Simulation summary

When triclinic TlIn3H4Se4 (P1, #1) is calculated with HISS, the calculated minimum direct band gap is 2.113 eV.
We ran HSE on rhombohedral strontium lanthanum hafnium oxide (SrLa2HfO6) (R3, #146) and found that its calculated minimum direct band gap is 6.021 eV.